Computed values

reaction AlH3(N(CH3)3)* → AlH2(N(CH3)3)* + H* on Al-terminated Al3Ti(110) precovered with 7.1 Br per nm², 1.4 nm² surface supercell by RPBE//rev-vdW-DF2 (remark: the layer has a lower arrangement that the search missed; the surface itself rearranges; the layer rearranges into a higher form than its reference, and a lower one may exist; the search may have missed a lower arrangement of the layer; may include a further rebuilding of the surface) -> transition-state energy referenced to the vapor-phase reactant 0.72 eV
surface reaction SiH3CH3* → SiH2CH3* + H* on NiSi (111), Ni/Si-terminated, carrying 1.9 Cp per nm² beforehand, 1.54 nm² surface supercell by RPBE//rev-vdW-DF2 (remark: any barrier to entering the layer is left out) -> transition-state energy referenced to the vapor-phase reactant 0.43 eV
the reaction Ru(dmpd)2* → Ru(CH3C(CH2)CHC(CH2)CH2)(dmpd)* + H* on Ru(10-15) precovered with 5.9 CO per nm², 1.69 nm² cell, dmpd: 2,4-dimethylpentadienyl by rev-vdW-DF2 (remark: this method missed its lab check on clean surfaces' barriers; any barrier to entering the layer is left out) -> transition-state energy referenced to the vapor-phase reactant -3.20 eV
elementary reaction SiH2I2* → SiHI2* + H* on the Si-terminated (111) surface of C54-phase TiSi2 at a preadsorbed Cl coverage of 10.3 nm⁻², 1.36 nm² surface supercell by optB88-vdW//rev-vdW-DF2 (remark: the same calculation in rev-vdW-DF2 missed its lab check on clean surfaces' barriers; the layer has a lower arrangement that the search missed; the surface itself rearranges; counts from the reactant's rearranged layer; may include a further rebuilding of the surface; the barrier may be too low, as DFT didn't follow the whole path) -> transition-state energy referenced to the vapor-phase reactant 1.02 eV
the reaction SiCl2F2* → SiCl2F* + F* on Ru/Si-terminated CsCl-type RuSi(110) precovered with 12.3 F per nm², 0.97 nm² cell by optB88-vdW//rev-vdW-DF2 (remark: the same calculation in rev-vdW-DF2 missed its lab check on clean surfaces' barriers; the layer has a lower arrangement that the search missed; the surface itself rearranges; counts from the reactant's rearranged layer; may include a further rebuilding of the surface; only an estimate, as no saddle converged) -> transition-state energy referenced to the vapor-phase reactant 1.68 eV, difference in gas-referenced transition-state energy between the covered and clean surfaces (covered − clean) 1.25 eV
bond scission in Rh(CH2CHCH2)3* to give Rh(CH2CHCH2)2* and CH2CHCH2* on Rh(111) with a pre-existing CO adlayer of density 7.6 nm⁻², 1.57 nm² surface supercell by optB88-vdW//rev-vdW-DF2 (remark: the same calculation in rev-vdW-DF2 missed its lab check on clean surfaces' barriers; the path may rise further; any barrier to entering the layer is left out; only an estimate, as no saddle converged) -> transition-state energy referenced to the vapor-phase reactant -1.83 eV
chd(ads) → cyclo[CH2CHCHCHCHCH](ads) + H(ads) on Cl-precovered Ir(111) (6.8 Cl per nm²), 1.03 nm² cell, chd: 1,3-cyclohexadiene by optB88-vdW//rev-vdW-DF2 (remark: the same calculation in rev-vdW-DF2 missed its lab check on clean surfaces' barriers; the barrier may be too high, as the path starts above the reactants' lowest state; the layer rearranges into a higher form than its reference, and a lower one may exist; any barrier to entering the layer is left out) -> transition-state energy referenced to the vapor-phase reactant -0.54 eV
Si3H8* → SiH3SiHSiH3* + H* on the Ni-terminated (100) surface of δ-Ni2Si (b < a < c setting) with 2.9 PF3/nm² preadsorbed, 1.05 nm² surface supercell by optB88-vdW//rev-vdW-DF2 (remark: the same calculation in rev-vdW-DF2 missed its lab check on clean surfaces' barriers; the layer rearranges into a higher form than its reference, and a lower one may exist) -> transition-state energy referenced to the vapor-phase reactant -2.77 eV, difference in gas-referenced transition-state energy between the covered and clean surfaces (covered − clean) -0.03 eV
the reaction MoH2Cp2* → MoH2(Cp)* + (Cp)* on Si-terminated tetragonal MoSi2(112) precovered with 6.1 Cl per nm², 1.65 nm² cell by rev-vdW-DF2 (remark: this method missed its lab check on clean surfaces' barriers; the surface itself rearranges; the layer rearranges into a higher form than its reference, and a lower one may exist; the search may have missed a lower arrangement of the layer; may include a further rebuilding of the surface; DFT didn't follow the whole path) -> transition-state energy referenced to the vapor-phase reactant 1.84 eV
reaction Mo(CH2CHCH2)Cp(CO)2* → Mo(CH2CHCH2)Cp(CO)* + CO* on Mo(321) precovered with 1.8 (Cp) per nm², 1.67 nm² surface supercell by optB88-vdW//rev-vdW-DF2 (remark: the same calculation in rev-vdW-DF2 missed its lab check on clean surfaces' barriers) -> transition-state energy referenced to the vapor-phase reactant -4.33 eV
the reaction Al(CH3)2Cl* → Al(CH3)2* + Cl* on Al/Sc-terminated Al3Sc(111) precovered with 4.3 N(CH3)2 per nm², 1.16 nm² cell by RPBE//rev-vdW-DF2 (remark: the barrier may be far too high, as the path may not begin at the reactant's lowest pose; the surface itself rearranges; the layer rearranges into a higher form than its reference, and a lower one may exist; a lower path, on which other bonds change too, may exist; any barrier to entering the layer is left out) -> transition-state energy referenced to the vapor-phase reactant 2.00 eV
formation of Co(CO)2(NO)* and CO* from Co(CO)3(NO)* on the Al/Co-terminated (110) facet of CoAl already carrying 17.6 Co adatoms per nm², 0.91 nm² surface supercell by RPBE//rev-vdW-DF2 (remark: may include the slab's own magnetism; only an estimate, as no saddle converged; further bonds break past the saddle) -> transition-state energy referenced to the vapor-phase reactant -0.78 eV
SiCl4* → SiCl3* + Cl* step on Co/Si-terminated CoSi(100) carrying 1.3 preadsorbed N,N'-diisopropylacetamidinate (iPr-amd) ligands per nm², 1.56 nm² cell, iPr-amd: N,N'-diisopropylacetamidinate by optB88-vdW//rev-vdW-DF2 (remark: the same calculation in rev-vdW-DF2 missed its lab check on clean surfaces' barriers; any barrier to entering the layer is left out; DFT didn't follow the whole path) -> transition-state energy referenced to the vapor-phase reactant -0.15 eV
reaction Cu(hfac)(vtms)* → Cu(CF3C(O)CC(CF3)O)(vtms)* + H* on Al-terminated θ-CuAl2(001) precovered with 13.7 H per nm², 1.83 nm² cell, hfac: hexafluoroacetylacetonate, vtms: vinyltrimethylsilane, SiC5H12 by rev-vdW-DF2 (remark: this method missed its lab check on clean surfaces' barriers; the barrier may be far too high, as the path may not begin at the reactant's lowest pose; the surface itself rearranges; the layer rearranges into a higher form than its reference, and a lower one may exist; may include a further rebuilding of the surface) -> transition-state energy referenced to the vapor-phase reactant 0.46 eV
surface reaction AlCl3* → AlCl2* + Cl* on aluminum-terminated RuAl(100) precovered with 11.2 CO/nm², 1.07 nm² surface supercell by RPBE//rev-vdW-DF2 (remark: the saddle has no imaginary mode on a rigid slab; the layer rearranges into a higher form than its reference, and a lower one may exist) -> transition-state energy referenced to the vapor-phase reactant 4.08 eV
surface reaction SiHCl3* → SiHCl2* + Cl* on silicon-terminated NbSi2(10-12) precovered with 3.9 CH3O/nm², 1.53 nm² surface supercell by RPBE//rev-vdW-DF2 (remark: the path may rise further; only an estimate, as no saddle converged) -> transition-state energy referenced to the vapor-phase reactant 0.96 eV